Q: What does r2SCAN with HSE06 band edges give for Nb on Te's site in Cu10Te4S13 (Cm) (site 2a at 0.7 0 0.47) (remark: further charges may be stable)?
A: The (+1/0) CTL above the VBM is 1.11 eV and the (+1/0) CTL below the CBM is 0.14 eV.

Q: What does r2SCAN give for the (1 0 0) surface plane of HfRh₃ (Pm3̄m) (outermost layer 2 Rh, subsurface HfRh)?
A: The WF is 4.71 eV.

Q: What does r2SCAN with HSE06 band edges give for a hydrogen interstitial defect in CaGeMg₃N₄ (Cm) (in equilibrium with the phases into which the crystal would decompose) (remark: further charges may be stable)?
A: The formation energy for E_F in the middle of the band gap is 0.80 eV.

Task: estimate the r2SCAN result for the (0 0 1) surface plane of MnPt₄Zn₃ (I4/mmm) (outermost layer a half layer of Zn, subsurface 2 Pt).
Answer: γ_surf 1.76 J/m²

Task: estimate the r2SCAN with HSE06 band edges result for Nd10S19 (P42/n).
Answer: p-type Fermi-level pinning energy relative to the valence band maximum -0.10 eV and n-type pinning energy below the conduction band minimum -0.22 eV

Task: estimate the HSE06 result for a nitrogen-on-gallium antisite in ordered In₀.₁₂₅Ga₀.₈₇₅N (Cm) (site 4b at 0.34 0.25 0.17) (remark: further charges may be stable).
Answer: (+2/+1) CTL above the VBM 0.91 eV, (+2/+1) CTL below the CBM 1.78 eV, (+1/0) CTL above the VBM 1.41 eV, (+1/0) CTL below the CBM 1.28 eV, (0/-1) CTL above the VBM 1.97 eV and (0/-1) CTL below the CBM 0.72 eV

Task: estimate the r2SCAN+U result for the (10-12) surface of SrMgCoF6 (P-31c) (ending in 2 F over 2 F and MgCo).
Answer: γ_surf 0.57 J/m²

Q: What does r2SCAN with HSE06 band edges give for a native sulfur interstitial in GeMg₂S₄ (Pnma) (in the growth that favours it most)?
A: The formation energy E_f of the defect with charge +4 for a Fermi level at the top of the valence band is 0.72 eV, the formation energy E_f of the defect with charge +3 for a Fermi level at the top of the valence band is 0.40 eV, the formation energy E_f of the defect with charge +2 for a Fermi level at the top of the valence band is -0.08 eV, the formation energy E_f of the defect with charge +1 for a Fermi level at the top of the valence band is 0.69 eV, the formation energy E_f of the defect with charge 0 for a Fermi level at the top of the valence band is 1.48 eV and the formation energy E_f of the defect with charge -1 for a Fermi level at the top of the valence band is 4.71 eV.